When Ag transport along the (11-22)/[1-100] symmetric tilt grain boundary in hexagonal close-packed Ru is calculated with RPBE (remark: the same calculation in r2SCAN missed its lab check), the Ag_Ru–V_Ru pair migration barrier along [1-100] is 2.04 eV and the Ag_Ru–V_Ru pair migration barrier along [11-2-3] is 1.56 eV.